Simulation summary

bare β-Ga2O3(010), surface Ga atom (bonded to 3 O, and to I of the adsorbate; 0.2 Å above the adsorbate-free surface's top heavy atom) beside reacted SiH2I2 (split into SiH2 (on O) and 2 × I (on Ga)), coverage 0.73 per nm² by r2SCAN+rVV10 (remark: the surface is metastable, as it has a lower form; other products may be lower) => smallest bonded Ga–O distance 1.77 Å, longest Ga-O bond distance 1.98 Å, Ga–I bond length to the adsorbate 2.54 Å